According to PBEsol on HSE06 geometries, Sc_Ga-Mn_Ga in gallium mononitride (GaN) (charge +2, spin 1, about Cs symmetry, nucleus: Sc with 4 N at 2.04 to 2.14 Å, part of the defect, 3.18 Å from the atom with the most spin) (remark: transition-metal guests' couplings missed their lab check) has an isotropic ⁴⁵Sc hyperfine coupling a of 9.39 MHz and an axial ⁴⁵Sc hyperfine coupling b (A∥ = a + 2b) of 1.00 MHz.

According to HSE06, V_O-Si_Zr in baddeleyite (zirconium(IV) oxide) (charge -1, spin 1/2, on the O site with 3 Zr at a mean 2.09 Å, about C1 symmetry, nucleus: O with 1 Si at 1.72 Å and 2 Zr at 2.11 to 2.15 Å, 1.72 Å from the atom with the most spin) has a principal ¹⁷O hyperfine value (smallest in size) of -4.56 MHz, a principal ¹⁷O hyperfine value (middle in size) of -6.29 MHz, a principal ¹⁷O hyperfine value (largest in size) of -11.5 MHz and a core-polarization part of the isotropic ¹⁷O hyperfine coupling of 0.50 MHz.

According to r2SCAN+rVV10, free-standing monolayer 1H-MoS₂ with three empty S columns encircling one ring and one adsorbed Ca atom (remark: this method missed its lab check) has an energy relative to the free atom (at the transition state for passing through) of -1.88 eV, an energy relative to bulk Ca (at the transition state for passing through) of 0.36 eV and an energy relative to an adatom on the pristine sheet (at the transition state for passing through) of -0.11 eV.

According to HSE06 (partly with r2SCAN force constants) + T-matrix and Boltzmann transport, Fe on Si's site in zinc-blende GeSi (F-43m) (ordered model, charge -2, 4 unpaired electrons, no free-carrier scattering, 1e20 defects/cm³, 300 K, relaxation-time approximation) (remark: the same calculation in r2SCAN missed its lab check on dopants that give free carriers; leaves out scattering by the defect's spin or reorientation; the real, disordered material conducts heat much less well) has a phonon frequency (below which 50% of the heat is carried) of 1.4 THz and a phonon mean free path (below which 50% of the heat is carried) of 870 nm.

According to HISS + transition-state theory with a kT/h prefactor, an O vacancy near the interface of SiO2 on the polar faces of GaN (3.0 Å into the amorphous SiO2 from interface 1, the Ga face, (0001), of GaN against SiO2, total charge +1, reaction: Si-H-Si → Si-Si + H on a nearby anion) (remark: one path at one site in one model; the products have a lower arrangement; not checked against measurements) has a log10 of the zero-point-corrected reverse rate per second (at 125 °C) of -8.3 and a log10 of the zero-point-corrected reverse rate per second (at 400 °C) of 0.6.

At the r2SCAN level, B substituting for Si at the Σ3 (111)[1-10] symmetric tilt grain boundary in diamond-cubic Si (charge number 0, interfacial solute concentration of one atom per 1.16 nm^2) (remark: not checked against measurements; a carrier is delocalized, so it depends on the cell's size) shows a segregation energy from a substitutional site in bulk Si (negative if bound) (most stable site) of 0.00 eV.

According to HISS + one-dimensional multiphonon theory with HSE06 coupling, interstitial Pt in alpha-Al2O3 (R-3c) (net spin 0 μB at charge 0 and 1 μB at charge -1, in a metastable form at charge 0) (remark: one charge is never the lowest (negative U); one vibration describes it poorly; from an extrapolated curve; near or past the s-wave limit, so it only shows fast capture; such values missed their lab check badly, and real capture can be far faster) has a direct multiphonon capture cross-section at 300 K (electron capture at charge 0) of 5.8e-14 cm².

At the HSE06 on r2SCAN+rVV10 geometries level, monoclinic (P21/c) Hf0.5Zr0.5O2 (clamped to the polar phase's (011) plane at -1% biaxial strain, in its own lowest orientation, one quasi-random Hf16Zr16O64 cell) (remark: not checked against measurements) shows a calculated band gap of 5.64 eV.

At the PBEsol level, wurtzite Al₀.₆₇Sc₀.₃₃N in which Hf replaces 4.17% of the cations and C replaces 4.17% of the anions (cell relaxed to zero stress, single Al₃₀Sc₁₆Hf₂C₂N₄₆ SQS, all units switched together via the layered hexagonal phase) (remark: the same calculation in r2SCAN+rVV10 missed its lab check; real films switch at far lower fields) shows an intrinsic coercive field from the path's steepest slope (forward) of 7.7 MV/cm and an intrinsic coercive field from the path's steepest slope (backward) of 6.9 MV/cm.

At the HSE06 on r2SCAN geometries level, MgZnO₂:W (space group Pmc2₁) with W substituting 12.5% of Zn, [W_Zn] = 2.6×10²¹ cm⁻³ (chemically ordered alloy, supercell of neutral dopants, lattice constants from undoped r2SCAN, m dopant site, SOC not included) (remark: not checked against measurements; the host is distorted throughout the cell; another form is close in energy, and other methods may prefer it; one dopant per cell can't show mixed charge states) shows a number of free carriers per dopant in the host's bands of 0.00.

At the rev-vdW-DF2 level, an ordered monolayer of the carboxylic acid C19H38O2 (R-COOH → RCOO* + H*, R = octadecyl, H* on a surface anion) on uncoated RuO₂(110) substrate (packing density 2.55 molecules/nm², 1 per supercell) (remark: not checked against measurements; r2SCAN+rVV10's magnetism here may be an artefact; without spin, though the layer may be magnetic) shows a reaction energy per molecule (from the uncoated surface and the gas, negative if favourable) of -4.06 eV and a reaction energy per area (from the uncoated surface and the gas, negative if favourable) of -10.4 eV/nm².

According to rev-vdW-DF2//r2SCAN+rVV10, Sn(NMe2)4 adsorbed on hydroxylated monoclinic HfO2(001), with 7.6 bridging OH per nm² (coverage 0.95 per nm², reacted: SnC8H25N4 (with H from the surface, on Hf and O)) (remark: not checked against measurements; other products may be lower) has a reactive adsorption energy from the gas (negative if exothermic) of -2.01 eV.

At the rev-vdW-DF2 level, the reaction Mo(N(CH3)2)3* → Mo(N(CH3)2)2* + N(CH3)2* on Mo/Si-terminated tetragonal MoSi2(110) (remark: this method puts whole depositions too far uphill) shows a reaction energy (each species adsorbed separately) of 0.12 eV.

At the RPBE + harmonic transition-state theory on rescaled r2SCAN geometries and vibrations level, B migration by the interstitial mechanism in MoP (P-6m2) (in the fastest direction, along [001], under 1 bar each of B2H6 and H2, as if the solution stayed dilute and no compound formed) (remark: not checked against measurements) shows a log10 of the permeability in atoms/(m s) (100 °C) of -13.5, a log10 of the permeability in atoms/(m s) (400 °C) of 4.8 and a log10 of the permeability in atoms/(m s) (800 °C) of 13.4.

At the rev-vdW-DF2 level, Ir in place of one Rh atom 1.2 Å below the Rh(110) surface shows a height of Ir above the clean surface's top atoms of -1.18 Å, a displacement of Ir from the lattice site of 0.02 Å, a distance from Ir to the nearest Rh of 2.61 Å, a Bader charge of Ir of -0.10 e and a largest displacement of a host atom of 0.01 Å.

At the r2SCAN+rVV10 level, a free-standing (001) film of 6 cation layers cut from antipolar orthorhombic (Pbca) Hf0.5Zr0.5O2 (indexed on a 10.0 × 5.2 × 5.1 Å cell, Hf and Zr in alternate planes, bare, doped with 2 N for O and 1 O vacancy per 53 Å² cell, dopants in the outermost cation layer) (remark: not checked against measurements; includes a lasting rearrangement of the host; the k-mesh can miss a band edge) shows an ionisation energy (face near the dopants) of 6.75 eV, an ionisation energy (far face) of 6.45 eV, an electron affinity (face near the dopants) of 3.38 eV, an electron affinity (far face) of 3.08 eV and a calculated band gap (counting any surface states) of 3.37 eV.

At the PBEsol on rescaled r2SCAN geometries level, Ti on one Al site paired with F displaced from the center of a second, vacant Al site in aluminium (Al) (Fm3̄m, no. 225) (108-atom host supercell) (remark: not checked against measurements; may include binding to the vacancy beside F; the interaction reaches far, so further shells and periodic images may matter; may not be converged with the k-mesh; only an order of magnitude, with no vibrational entropy) shows a log10 of the equilibrium pairing constant (the pairs' concentration over the product of the lone atoms', all per host atom, in dilute solution at 100 °C) of 2.2 and a log10 of the equilibrium pairing constant (the pairs' concentration over the product of the lone atoms', all per host atom, in dilute solution at 400 °C) of 1.7.

According to HSE06 + one-dimensional multiphonon theory, Hg on Sn's site in rutile SnO2 (P42/mnm) (net spin 1 μB at charge -1 and 0 μB at charge -2) (remark: from an extrapolated curve; other routes probably dominate; such values missed their lab check badly, and real capture can be far faster) has a direct multiphonon capture cross-section at 300 K (hole capture at charge -2) of 2.6e-22 cm², a direct multiphonon capture cross-section at 150 K (hole capture at charge -2) of 1.1e-22 cm², a direct multiphonon capture cross-section at 450 K (hole capture at charge -2) of 1.2e-21 cm², a direct multiphonon capture coefficient at 300 K (hole capture at charge -2) of 2.5e-15 cm³/s and an activation energy of the capture cross-section near 300 K (hole capture at charge -2) of 0.07 eV.

At the LAK on r2SCAN geometries level, an O atom (bonded to 1 In, 1 Ga and 2 Zn; 2.61 Å from the defect) at an O vacancy holding two H (charge +2; as one H on metal and a hydroxyl; the missing O was bonded to 2 In and 2 Zn; nearest metals In at 1.9 Å, Zn at 2.1 Å, Zn at 2.2 Å, In at 2.6 Å and Zn at 3.7 Å) in amorphous phase of In-Ga-Zn-O with 5:1:3 cation stoichiometry (remark: such values missed their lab check; a learned potential made the glass) shows a quadrupole coupling C_Q of ¹⁷O of 2.63 MHz.

According to r2SCAN, Cu substituting for Ir at the coincidence interface of IrAl(110) with O-terminated α-quartz SiO2(0001) (one solute atom per 1.27 nm², matched at 10:6 surface cells, rotated by 0°, SiO2 strained by 1.4% and -0.6%) (remark: this method missed its lab check; an idealized interface, with no sites tried inside the SiO2; the partner has distorted; the host has moments that may be an artifact; the conductor would break within itself first; the fracture surfaces are metastable; the bare oxygen-rich face may have a lower form) has a Rice-Wang change in the work of separation per solute atom (negative if embrittling) (solute on the IrAl fracture surface) of 0.19 eV and a change in the work of separation per area (solute on the IrAl fracture surface) of 0.02 J/m².

At the harmonic transition-state theory on r2SCAN+rVV10//rev-vdW-DF2 level, the reaction Mo((CH3)3CN)2Cl2* → Mo(CH3C(CH2)(CH3)N)((CH3)3CN)Cl2* + H* on Mo(110) precovered with 9.1 NH per nm² (surface cell area 1.75 nm²) (remark: the same calculation in rev-vdW-DF2 missed its lab check on clean surfaces' barriers; the layer has a lower arrangement that the search missed; the layer rearranges into a higher form than its reference, and a lower one may exist; may be too fast, as any rise to the separated fragments isn't counted) shows a log10 of the reaction probability per collision from the gas (300 °C, if the layer doesn't block it) of 0.0.

At the r2SCAN level, the C_O defect in β-gallium sesquioxide (C2/m, no. 12) (3-coordinated O site (2 tetrahedral Ga neighbours), q = -1, spin-polarized with 1 unpaired electron) shows a displacement of C from the lattice site of 0.08 Å.

According to r2SCAN+rVV10, the reaction Si-CH3 + HBr → Si-Br + CH4 of one molecule with one Si-CH3 bond in porous carbon-doped oxide (SiCOH) with a methyl-to-silicon ratio of 2:3 (Si₂₇C₁₈O₄₅H₅₄ supercell) (scission of one 1.84 Å bond chosen for its low-energy product, with 3 O and 1 C around the attacked silicon and 3 H and 1 Si around the leaving carbon, whose other bonds lie 110°, 111° and 111° from it) (remark: this method missed its lab check on reaction energies; the glass is a bond-switching model) has a free energy of reaction (each gas at 1 bar, with the by-product removed to the gas, 25 °C) of -0.94 eV, a free energy of reaction (each gas at 1 bar, with the by-product removed to the gas, 400 °C) of -0.90 eV and a free energy of reaction (each gas at 1 bar, with the by-product removed to the gas, 900 °C) of -0.81 eV.

According to r2SCAN, an O atom (bonded to 3 Ga; 2.37 Å from the defect) at interstitial H (charge -1; as a hydroxyl; nearest metals Zn at 2.2 Å, Zn at 2.5 Å, Ga at 2.5 Å, Ga at 2.7 Å and Ga at 2.7 Å) in non-crystalline Ga-Zn oxide of metal composition Ga:Zn = 2:1 (remark: not checked against measurements; a learned potential made the glass; the structure isn't a minimum in HSE06; metals trap two of the electrons; includes a lasting rearrangement of the glass; without the cell's charged background, about 0.2 eV higher per unit of positive charge; with the core hole its sign may differ) has an initial-state O 1s binding-energy shift (relative to its element's mean in the defect-free film) of -0.04 eV and an initial-state O 1s binding-energy shift (relative to the same atom without the defect) of -0.14 eV.